crystal; space group; system; theory; lowest optical phonon at the zone centre (negative if imaginary) [cm⁻¹]
Ni3In2Ge; P6/mmm; on the lattice of Ni3In2Sn; DFT (PBEsol); -82.40